In-Zn-O in the amorphous phase (In:Zn at. ratio 1:2), O atom (bonded to 1 In and 3 Zn; 2.74 Å from the defect) at interstitial H (charge -1; as a hydroxyl; nearest metals Zn at 2.3 Å, Zn at 2.4 Å, In at 2.8 Å, Zn at 3.0 Å and In at 3.0 Å) by LAK on r2SCAN geometries (remark: such values missed their lab check; a learned potential made the glass; it may ionize in a larger cell; metals trap two of the electrons, and in HSE06 such forms are almost never as stable as charge +1) → ¹⁷O NMR quadrupolar coupling parameter C_Q 2.70 MHz
amorphous In-Ga oxide (In:Ga = 1:2), O atom (of a hydroxyl; neighbours In at 2.17 Å (which has 5 O), In at 2.19 Å (6 O); H at 0.979 Å; 0.98 Å from the defect) at an O vacancy holding two H (charge +2; as one H on metal and a hydroxyl; the missing O was bonded to 2 Ga; nearest metals Ga at 1.8 Å, Ga at 2.0 Å, Ga at 2.7 Å, In at 3.3 Å and In at 3.5 Å) by LAK on r2SCAN geometries (remark: such values missed their lab check; a learned potential made the glass; the sign means little, as η is near 1) → ¹⁷O NMR quadrupolar coupling parameter C_Q -5.54 MHz, quadrupolar asymmetry parameter ηQ 0.72
In-Ga-O in the amorphous phase (In:Ga at. ratio 1:1), O atom (bonded to 2 In and 1 Ga; 3.09 Å from the defect) at an O vacancy (charge +2; the missing O was bonded to 3 In; nearest metals In at 2.7 Å, In at 2.7 Å, Ga at 2.8 Å, In at 2.9 Å and In at 3.2 Å) by HSE06 on r2SCAN geometries (remark: such values missed their lab check; a learned potential made the glass) → ¹⁷O NMR quadrupolar coupling parameter C_Q 5.40 MHz
a-In–Ga–Zn–O with cation ratio In:Ga:Zn = 1:2:1, O atom (bonded to 3 Ga and 1 Zn at 1.89 to 2.15 Å), non-defective cell, melt-quench realization 7 by r2SCAN with semicore states (remark: such values missed their lab check; a learned potential made the glass) → ¹⁷O NMR quadrupolar coupling parameter C_Q 3.23 MHz
a-In–Ga–Zn–O with cation ratio In:Ga:Zn = 1:4:1, O atom (bonded to 1 In and 2 Ga at 1.97 to 2.07 Å), non-defective cell, melt-quench realization 5 by LAK on r2SCAN geometries (remark: such values missed their lab check; a learned potential made the glass) → ¹⁷O NMR quadrupolar coupling parameter C_Q 3.00 MHz
amorphous In-Ga-Zn oxide (In:Ga:Zn = 1:3:6), O atom (bonded to 4 Zn at 1.89 to 2.05 Å), defect-free, quenched sample 7 by LAK on r2SCAN geometries (remark: such values missed their lab check; a learned potential made the glass) → ¹⁷O NMR quadrupolar coupling parameter C_Q -1.91 MHz
amorphous In-Ga-Zn oxide (In:Ga:Zn = 3:1:2), O atom (bonded to 3 In and 1 Zn; 2.65 Å from the defect) at an O vacancy (charge +2; the missing O was bonded to 2 In and 1 Zn; nearest metals Zn at 2.2 Å, In at 2.3 Å, In at 2.4 Å, Zn at 2.7 Å and In at 3.0 Å) by DFT-r2SCAN (remark: such values missed their lab check; a learned potential made the glass; includes a lasting rearrangement of the glass) → ¹⁷O NMR quadrupolar coupling parameter C_Q 3.25 MHz, quadrupolar asymmetry parameter ηQ 0.82
Ga-Zn-O in the amorphous phase (Ga:Zn at. ratio 5:1), O atom (bonded to 3 Ga; 2.61 Å from the defect) (the higher in coupling of 2 such) at an O vacancy holding two H (charge +2; as one H on metal and a hydroxyl; the missing O was bonded to 3 Ga; nearest metals Ga at 1.9 Å, Ga at 2.0 Å, Ga at 2.1 Å, Zn at 3.0 Å and Ga at 3.1 Å) by HSE06 on r2SCAN geometries (remark: such values missed their lab check; a learned potential made the glass) → ¹⁷O NMR quadrupolar coupling parameter C_Q 6.16 MHz
a-In–Ga–Zn–O with cation ratio In:Ga:Zn = 5:1:6, O atom (bonded to 2 In and 2 Zn at 2.06 to 2.20 Å), non-defective cell, melt-quench realization 5 by LAK on r2SCAN geometries (remark: such values missed their lab check; a learned potential made the glass) → ¹⁷O NMR quadrupolar coupling parameter C_Q 4.48 MHz
Ga2O3 in the amorphous phase, O atom (bonded to 3 Ga at 1.85 to 1.88 Å) (the lower in coupling of 2 such), non-defective cell, melt-quench realization 8 by LAK on r2SCAN geometries (remark: such values missed their lab check; a learned potential made the glass) → ¹⁷O NMR quadrupolar coupling parameter C_Q 4.54 MHz
Ga-Zn-O in the amorphous phase (Ga:Zn at. ratio 1:5), O atom (bonded to 1 Ga and 2 Zn at 1.81 to 1.96 Å), non-defective cell, melt-quench realization 4 by r2SCAN with semicore states (remark: such values missed their lab check; a learned potential made the glass) → ¹⁷O NMR quadrupolar coupling parameter C_Q 4.60 MHz
a-In–Ga–Zn–O with cation ratio In:Ga:Zn = 2:1:3, O atom (bonded to 2 In and 2 Zn; 3.16 Å from the defect) at interstitial H (charge -1; as a hydroxyl; nearest metals Zn at 2.4 Å, Ga at 2.4 Å, Zn at 2.4 Å, Zn at 2.7 Å and Ga at 3.1 Å) by DFT-r2SCAN (remark: such values missed their lab check; a learned potential made the glass; it may ionize in a larger cell; metals trap two of the electrons, and in HSE06 such forms are almost never as stable as charge +1) → ¹⁷O NMR quadrupolar coupling parameter C_Q 1.48 MHz, quadrupolar asymmetry parameter ηQ 0.41